Simulation summary

Crystal, Symmetry, Case, Method, Remark, Result
BaAu2ZnGa, I-4m2, -, HSE06, doubtful: it includes the strain energy of another functional's geometry, formation energy -0.5 eV per atom
MoRhNi, P6_3/mmc, -, PBEsol, -, bulk modulus 269 GPa
Heusler TiPd2Sn, Fm-3m, -, PBEsol, -, DOS within ~0.2 eV of EF 0.620 states/eV per atom; mean Fermi velocity ⟨vF⟩ 3.391 10⁵ m/s; directionally averaged bare plasma frequency 3.606 eV; (ρλ)_avg over directions 14.33 10⁻¹⁶ Ω m²
V2BC, Amm2, -, PBEsol, -, bulk modulus 319 GPa
VTlF3, Pm-3m, -, HSE06, -, theoretical band gap 2.5 eV
Sc2Al3Ge, R-3m, -, HISS, -, cell volume per atom 18 Å³/atom
SiC, C2/m, -2.4% uniaxial strain along [100], OFR2, -, strain energy 8.550 meV atom⁻¹; applied uniaxial stress (σ > 0 for tension) -10.11 GPa
AlBiSbInO6, R3, at 2 GPa, r²SCAN, -, lowest zone-centre optic mode frequency (negative when imaginary) 83.89 1/cm; ε∞ (isotropic average) 4.949; polarization-averaged long-wavelength refractive index 2.225; signed birefringence (nε − nω) -0.081
Sc4IrZn3, P4/mmm, -, r²SCAN+SOC, -, DOS within ~0.2 eV of EF 0.614 states/eV per atom
Pb3ZnSe3Te, R3m, on the lattice of Pb3CdSe3Te, MACE-MPA-0 (machine-learned potential), -, lowest zone-centre optic mode frequency (negative when imaginary) -26.78 1/cm
Li2SiS3, Cmc21, at 8 GPa, PBEsol, -, lowest zone-centre optic mode frequency (negative when imaginary) 69.62 1/cm; ε∞ (isotropic average) 4.908; polarization-averaged long-wavelength refractive index 2.215
MgAg2GeTe4, I-42m, -, PBEsol, -, theoretical band gap 0.0 eV
Sn3Ge2Si3, P3m1, -, r²SCAN, without LO-TO splitting, maximum zone-center phonon frequency (no LO-TO splitting) 371 1/cm
MoMnFeAl, P4mm, -, HSEsol, -, theoretical band gap 0.0 eV
TaRu3RhAl3, Amm2, -, r²SCAN, -, DOS within ~0.2 eV of EF 0.293 states/eV per atom
Al2NP, R3m, at 7.5 GPa, SevenNet-l3i5 (machine-learned potential), -, cell volume per atom 14 Å³/atom
MgZr3, I4/mmm, -0.75% biaxial strain in the (001) plane, HSE06, -, cell volume per atom 22 Å³/atom
KMg4SbBi2, P4/mmm, -, HISS, -, theoretical band gap 1.3 eV
CaO2, Pna2_1, -1% biaxial strain in the (001) plane, HSE06, -, theoretical smallest direct gap 5.859 eV
ScGaAlN3, Imm2, at 7.5 GPa, DD-r²SCANH, -, theoretical smallest direct gap 3.675 eV
GeSbSe3, R-3, +1% uniaxial strain along [1-100], BEEF-vdW, without LO-TO splitting, maximum zone-center phonon frequency (no LO-TO splitting) 305 1/cm
LaVO4, I4_1/a, started as I41/a, TASK, -, theoretical smallest direct gap 3.921 eV
InTeS, Cmcm, -, HSE06, -, formation energy -0.4 eV per atom
ScAgCd2, Fm-3m, -, HSEsol, -, DOS within ~0.2 eV of EF 0.368 states/eV per atom; mean Fermi velocity ⟨vF⟩ 6.900 10⁵ m/s